{"compound": "ordered Sn₀.₈Ge₀.₂Te(112̄0) slab", "space_group": "R3̄m, No. 166", "system": "8.8 Å thick film", "method": "DFT-LDA", "remark": "doubtful: it includes the strain energy of another functional's geometry", "surface energy [J/m²]": 0.40}
{"compound": "ScInSe₂(112̄0) slab", "space_group": "R3m, No. 160", "system": "3.8 Å thick film", "method": "SevenNet-0 (machine-learned potential)", "surface energy [J/m²]": 0.27}
{"compound": "SrSnS₂(1 1 0) slab", "space_group": "P2₁/m, No. 11", "system": "8.8 Å thick film", "method": "vdW-DF2", "remark": "doubtful: it includes the strain energy of another functional's geometry", "surface energy [J/m²]": 0.35}
{"compound": "TiAgAl₂(1 0 0) slab", "space_group": "I4̄m2, No. 119", "system": "7.8 Å thick film", "method": "r2SCAN+SOC", "surface energy [J/m²]": 1.71}
{"compound": "BaCdOS", "space_group": "P63mc", "system": "(11-20) surface, 10.4 Å film", "method": "HISS", "remark": "doubtful: it includes the strain energy of another functional's geometry", "surface energy [J/m²]": 0.57}
{"compound": "ilmenite-type ZnSnO₃(112̄0) slab", "system": "10.6 Å thick film", "method": "DFT (PBEsol)", "remark": "doubtful: the cell isn't fully relaxed", "surface energy [J/m²]": 1.26}
{"compound": "Mo₃Pd₂N(0 0 1) slab", "space_group": "P4₁32, No. 213", "system": "8.5 Å thick film", "method": "r2SCAN+SOC", "remark": "doubtful: it includes the strain energy of another functional's geometry", "surface energy [J/m²]": 2.74}
{"compound": "AlSb", "space_group": "Cm", "system": "(010) surface, 9.6 Å film", "method": "WC", "remark": "doubtful: it includes the strain energy of another functional's geometry", "surface energy [J/m²]": 0.39}
{"compound": "RhPt₂Al₄(101̄1) slab", "space_group": "R3̄m, No. 166", "system": "10.8 Å thick film", "method": "TM", "remark": "doubtful: it includes the strain energy of another functional's geometry", "surface energy [J/m²]": 2.08}
{"compound": "HfVO₄(0 0 1) slab", "space_group": "P2₁/c, No. 14", "system": "4.9 Å thick film", "method": "HSE06 hybrid DFT", "remark": "doubtful: it includes the strain energy of another functional's geometry", "surface energy [J/m²]": 1.11}
{"compound": "BaNi3", "space_group": "R-3m", "system": "(11-20) surface, 6.1 Å film", "method": "r2SCAN+rVV10", "surface energy [J/m²]": 1.36}
{"compound": "Cs2PbSn2Te4", "space_group": "C2/m", "system": "(010) surface, 4.4 Å film", "method": "DFT (PBEsol)", "surface energy [J/m²]": 0.25}
{"compound": "HfTi2Ga2", "space_group": "P4/mbm", "system": "(100) surface, 3.6 Å film", "method": "r2SCAN+SOC", "surface energy [J/m²]": 2.21}
{"compound": "PdAu₂In₆(0 0 1) slab", "space_group": "Immm, No. 71", "system": "6.9 Å thick film", "method": "r2SCAN meta-GGA", "surface energy [J/m²]": 0.70}
{"compound": "CsMnInCl₆(112̄0) slab", "space_group": "P312, No. 149", "system": "6.5 Å thick film", "method": "vdW-DF2", "remark": "doubtful: it includes the strain energy of another functional's geometry", "surface energy [J/m²]": 0.17}
{"compound": "MgPb₆S₇(0 0 1) slab", "space_group": "C2/m, No. 12", "system": "9.1 Å thick film", "method": "MS0", "remark": "doubtful: it includes the strain energy of another functional's geometry", "surface energy [J/m²]": 0.22}
{"compound": "SrP₂(0 0 1) slab", "space_group": "P2₁/c, No. 14", "system": "5.9 Å thick film", "method": "PET-OMat-S (machine-learned potential)", "surface energy [J/m²]": 0.47}
{"compound": "CsMoO₃(1 1 0) slab", "space_group": "P2₁/m, No. 11", "system": "8.0 Å thick film", "method": "DFT (PBEsol)", "surface energy [J/m²]": 0.31}
{"compound": "Rb₂CaCl₂I₂(1 0 0) slab", "space_group": "I4/mmm, No. 139", "system": "10.6 Å thick film", "method": "HSE06 hybrid DFT", "surface energy [J/m²]": 0.17}
{"compound": "Ru₂Ni(0 0 1) slab", "space_group": "Cmcm, No. 63", "system": "10.5 Å thick film", "method": "DFT (PBEsol)", "surface energy [J/m²]": 2.71}
{"compound": "In₅Sn₆(1 1 0) slab", "space_group": "C2/m, No. 12", "system": "10.8 Å thick film", "method": "HISS", "remark": "doubtful: it includes the strain energy of another functional's geometry", "surface energy [J/m²]": 0.37}
{"compound": "LaPd2GaGe", "space_group": "P4/nmm", "system": "(100) surface, 6.5 Å film", "method": "HSE06 hybrid DFT", "remark": "doubtful: it includes the strain energy of another functional's geometry", "surface energy [J/m²]": 1.19}
{"compound": "In₅N₂P₂Sb(1 0 0) slab", "space_group": "I4̄m2, No. 119", "system": "3.9 Å thick film", "method": "DFT (PBEsol)", "surface energy [J/m²]": 0.47}
{"compound": "MgZn₂N₂(112̄0) slab", "space_group": "P3̄m1, No. 164", "system": "5.0 Å thick film", "method": "WC", "surface energy [J/m²]": 2.15}